formula & symmetry & system & experiment & theory & remark & result \\
\hline
Sn2SSe3 & P2_1/m & freestanding sheet, 3 monolayers & - & PBE0@PBE & doubtful & electron affinity 4.83 eV \\
CdBa5O6 & Pmmm & - & - & PBE+D3 & doubtful: it includes the strain energy of another functional's geometry & energy of formation -2.27 eV/atom \\
Sn8CuAu & C222 & (010) surface plane, t_film = 6.1 Å & - & GGA-PBE & - & mean distance to the nearest neighbour 2.768 Å; distance between the film's outermost nuclei 2.752 Å; shortest distance between two atoms 2.748 Å \\
AlBSb2 & P-4m2 & - & - & GGA-PBEsol & - & volume 23.3 Å³/atom \\
CrMo2 & I4/mmm & (110) surface plane, t_film = 6.5 Å & - & r²SCAN & doubtful & work function 4.73 eV \\
Ag & R-3m & (11-20) surface plane, t_film = 8.6 Å & - & GGA-PBEsol & - & density of states within about 0.2 eV of the Fermi level 0.343 states/eV per atom \\
C49 HfGe2 & - & (001) surface plane, t_film = 9.4 Å & - & r²SCAN & - & surface energy 1.22 J/m2 \\
tetragonal GaAgS2 & - & - & a = 5.742, c = 10.26 Å (single crystal) & GGA-PBEsol & doubtful & lattice constant c 10.57 Å \\
Te-I & - & (0001) surface plane, t_film = 6.0 Å & Te (hexagonal, P3121): electron affinity = 4.44 eV & GGA-PBEsol & - & electron affinity 5.03 eV \\
SnGe3 & P3m1 & Ge-site P (next to 1 Ge and 3 Sn), substitution level 1/27 & - & GGA-PBEsol & - & substitution energy 0.07 eV \\
WMo3Si8 & Immm & (010) surface plane, t_film = 11.8 Å & - & CHGNet 0.3.0 (machine-learned potential) & - & surface energy 0.63 J/m2 \\
PbSn3Se4 & Pm-3m & - & - & r²SCAN+SOC & - & volume 27.6 Å³/atom \\
Fe3CoPtNi & Amm2 & - & - & EAM (force field) & - & lowest optical phonon at the zone centre (negative if imaginary) 124.0 cm⁻¹ \\
Ti3HfCN3 & R3m & V substituting for Ti (site 1 of 3), under +4.5% of biaxial strain in the (0001) plane, 1 in 12 & - & GGA-PBEsol & - & density of states within about 0.4 eV of the Fermi level 0.380 states/eV per atom; spin polarisation near the Fermi level 0.94 % \\
Si-XII & - & neutral H interstitial, 32-atom simulation cell & - & GGA-PBEsol & doubtful & net spin moment of the cell 0.156 μB; largest spin moment on one atom 0.003 μB \\
anatase HfO2 & - & Hf-site Nb, substitution level 1/10 & - & GGA-PBE & - & lattice constant a 4.009 Å; lattice constant c 10.52 Å; mean distance from the doped site to its 6 nearest neighbours 2.064 Å; change in volume per atom -0.341 % \\
HfZrO4 & C2/m & neutral O vacancy (next to 3 Zr), 36-atom cell & - & LAK & - & theoretical widest gap near the Fermi level 3.232 eV; theoretical gap between filled and empty levels 1.592 eV \\
Li & - & (110) surface slab, slab thickness of about 11 Å & - & r²SCAN & - & density of states within about 0.2 eV of the Fermi level 0.476 states/eV per atom \\
In2TeSe & Cm & - & - & r²SCAN+rVV10 & doubtful: it includes the strain energy of another functional's geometry & energy of formation -0.54 eV/atom \\
AlRu2Mo & Fm-3m & - & - & PET-OMat-S (machine-learned potential) & without LO-TO splitting & top optical phonon 300 cm-1 \\
As2S3 & C2/m & As-site Sn (6-fold site), substitution level 1/12 & - & PBE+D3(BJ) & doubtful: the moment doesn't fit the electron count, so bands are partly filled on this k-mesh & net spin moment of the cell 0.667 μB; largest spin moment on one atom 0.102 μB \\
SnSi5 & Imm2 & (010) surface plane, 11.9-Å-thick slab passivated with hydrogen & - & LDA & - & electron affinity 3.87 eV \\
Pd2CaP2 & I4/mmm & (100) surface plane, t_film = 4.1 Å & - & GGA-PBEsol & doubtful & density of states within about 0.2 eV of the Fermi level 0.205 states/eV per atom \\
SnSi3C4 & P3m1 & - & - & r²SCAN & doubtful: it includes the strain energy of another functional's geometry & energy of formation 0.05 eV/atom \\
γ-Zn11Ir2 & - & neutral Zn vacancy (12-fold site), 26-atom simulation cell & - & GGA-PBEsol & doubtful & density of states within about 0.4 eV of the Fermi level 0.400 states/eV per atom \\
GeP & C2/m & freestanding sheet, 1-layer & - & GGA-PBEsol & - & ionization energy 5.60 eV \\
ZrTiSi4 & Pm & - & - & GGA-PBEsol & - & volume 15.1 Å³/atom \\
Al2Ga4N4SbP & Cm & - & - & MACE-MPA-0 (machine-learned potential) & - & shear modulus (Hill average) 29.16 GPa; Young's modulus (Hill average) 75.66 GPa; highest zone-centre vibration of the computed cell 675.0 cm⁻¹; Poisson's ratio (Hill average) 0.297; longitudinal speed of sound in a polycrystal 4.700 km/s; transverse speed of sound in a polycrystal 2.524 km/s \\
CoO8I2 & R-3 & freestanding sheet, 2 monolayers & - & rev-vdW-DF2 & - & work function 8.10 eV \\
NiCoSi4 & Pmmn & neutral Si antisite on the Co site, 24-atom simulation cell & - & GGA-PBEsol & - & mean outward shift of the defect site's first shell of neighbours 0.114 Å; largest shift of a host atom 0.126 Å \\
AlGaO3 & - & (100) surface slab, around 12 Å in thickness, indices relative to the ordered structure's axes & - & r²SCAN+D3(BJ) & - & ionization energy 7.14 eV \\
Zn5AuAgMg5 & Pm & - & - & GGA-PBEsol & - & mean distance from Ag to its 12 nearest neighbours 2.848 Å; mean distance from Au to its 12 nearest neighbours 2.840 Å \\